Simulation summary

DFT (r2SCAN) gives La3TiSc2O9 in Cmmm a ΔEf of -3.64 eV/atom.